Calculated properties

Within PBE, Sr2PtTeO6 [I4/m] (+0.75% biaxial strain in the (100) plane) is found to have an E_strain of 0.897 meV per atom and an average in-plane normal stress (+ tensile, − compressive) of 1.542 GPa.
Within rigid-ion Morse (force field), θ-aluminum oxide [C2/m, no. 12] (+1% axial strain in the [010] direction) is found to have an E_strain of 0.854 meV per atom and an applied uniaxial stress (σ > 0 for tension) of 2.993 GPa.